Simulation summary

DFT-PBEsol gives cubic perovskite lanthanum aluminate ((111) in-plane biaxial strain of -1%) a strain-induced change in total energy of 3.258 meV atom⁻¹ and an average in-plane normal stress (+ tensile, − compressive) of -4.931 GPa.

DFT (LDA) gives cubic sodium sulfide ((001) in-plane biaxial strain of +0.8%) a strain-induced change in total energy of 0.566 meV atom⁻¹ and an average in-plane normal stress (+ tensile, − compressive) of 0.519 GPa.

PET-MAD-S 1.6 (machine-learned potential) predicts that TiWO₄ (Cmmm) (uniaxial strain ∥ [010]: +2%) has a strain-induced change in total energy of 5.646 meV atom⁻¹ and an axial stress under uniaxial loading (tensile positive) of 8.256 GPa.

PET-OMat-S (machine-learned potential) gives LuBa2Cu3O6 (P4/mmm) (+2.4% uniaxial strain along [001], other dimensions held) a strain-induced change in total energy of 2.762 meV atom⁻¹ and an axial stress under uniaxial loading (tensile positive) of 2.398 GPa.

PBE+D3(BJ) predicts that Al₃P₂As (P3m1) (uniaxial strain ∥ [0001]: +0.5%) has a strain-induced change in total energy of 0.240 meV atom⁻¹ and an axial stress under uniaxial loading (tensile positive) of 0.729 GPa.

DFT (LDA) gives Hf₂S₂SeTe (P3m1) ((0001) in-plane biaxial strain of +2.4%) a strain-induced change in total energy of 10.99 meV atom⁻¹ and an average in-plane normal stress (+ tensile, − compressive) of 3.041 GPa.

PET-OMAD-S (machine-learned potential) gives Pb3CdTe4 (Imma) (-0.8% biaxial strain in the (100) plane) a strain-induced change in total energy of 1.563 meV atom⁻¹ and an average in-plane normal stress (+ tensile, − compressive) of -1.009 GPa.

PET-OMat-S (machine-learned potential) predicts that C11b molybdenum digermanide ((001) in-plane biaxial strain of -1%) has a strain-induced change in total energy of 3.492 meV atom⁻¹ and an average in-plane normal stress (+ tensile, − compressive) of -3.671 GPa.

PET-OMat-S (machine-learned potential) gives silver indium selenide (AgInSe₂) (R3̄m) (uniaxial strain ∥ [11̄00]: +2.4%, transverse dimensions constant) a strain-induced change in total energy of 3.820 meV atom⁻¹ and an axial stress under uniaxial loading (tensile positive) of 2.169 GPa.

PET-OMAD-S (machine-learned potential) predicts that Cs2ZrI6 (Fm-3m) (+1.6% biaxial strain in the (001) plane, other dimensions held) has a strain-induced change in total energy of 1.458 meV atom⁻¹ and an average in-plane normal stress (+ tensile, − compressive) of 0.332 GPa.

GFN1-xTB (tight binding) predicts that Ge₉Si (I4̄m2) (shear strain of +2.25% between the [001] and [110] directions) has a strain-induced change in total energy of 1.549 meV atom⁻¹ and a τ of 0.913 GPa.

MACE-MPA-0 (machine-learned potential) predicts that Zn₄CdMgO₆ (Cm) (shear strain of +1.8% between the [001] and [010] directions) has a strain-induced change in total energy of 0.414 meV atom⁻¹ and a τ of 0.565 GPa.